First-principles data

compound & symmetry & theory & result \\
\hline
C10H6N2O4Se2 & P21/c & r2SCAN+rVV10 & mean Bader basin volume (C) 8.2 Å³; mean Bader basin volume (H) 6.6 Å³; mean Bader basin volume (O) 18.6 Å³; mean Bader basin volume (N) 11.3 Å³; mean Bader basin volume (Se) 27.7 Å³ \\
KTlHgSe2 & Pccm & r2SCAN+rVV10 & mean Bader basin volume (K) 24.0 Å³; mean Bader basin volume (Tl) 36.8 Å³; mean Bader basin volume (Hg) 35.7 Å³; mean Bader basin volume (Se) 42.2 Å³ \\
Rh2Ir3 & I4/mmm & r2SCAN & mean Bader basin volume (Rh) 13.1 Å³; mean Bader basin volume (Ir) 14.6 Å³ \\
ScSeO4 & Pc & r2SCAN & mean Bader basin volume (Sc) 9.2 Å³; mean Bader basin volume (Se) 11.4 Å³; mean Bader basin volume (O) 16.0 Å³ \\